Computed values

PbAuF5 [P-1]
functional: HSE06
heat of formation: -1.66 eV/atom

Al2B6N5P3 [P3m1]
functional: PBEsol
heat of formation: -0.59 eV/atom

Sr2In6Si [P-3m1]
functional: r2SCAN+SOC
heat of formation: -0.32 eV/atom

Nb3Mo2Cu [P4/mmm]
functional: HSE06
heat of formation: -0.02 eV/atom

La2S2HF [P-6m2]
functional: PBEsol
heat of formation: -2.40 eV/atom

Pb2Cd4Se3Te3 [Cm]
functional: r2SCAN-L
remark: doubtful: it includes the strain energy of another functional's geometry
heat of formation: -0.49 eV/atom

WPd5Te [P4/mmm]
functional: PBEsol
heat of formation: -0.08 eV/atom

ZrMoSi2C4 [P3m1], P3m1 order with 30% unlike pairs
functional: PBEsol
heat of formation: 0.15 eV/atom